Calculated properties

Formula; Case; Method; Remark; Result
unsupported (011) nanosheet comprising 8 cationic layers of orthorhombic Pca21-ZrO₂; polar axis c, at +3% biaxial strain, with 1 × (OH⁻ added on the positive face and H⁺ added on the negative face) per 40 Å² cell; r²SCAN+rVV10; "not checked against measurements; sensitive to the arrangement of H; the k-mesh can miss a band edge"; "electron affinity from the bulk CBM at the positive polar surface 3.04 eV; electron affinity χ of the negatively poled surface, referenced to the bulk conduction band minimum 1.36 eV"
slab model of the monoclinic HfO₂ (011) surface (P21/c, free-standing, 8 cation layers); at -1.5% biaxial strain, bare; one-shot HSE06 on r²SCAN+rVV10 orbitals and geometries; "not checked against measurements; the k-mesh can miss a band edge"; E_vac − E_CBM(bulk) averaged over both faces 2.10 eV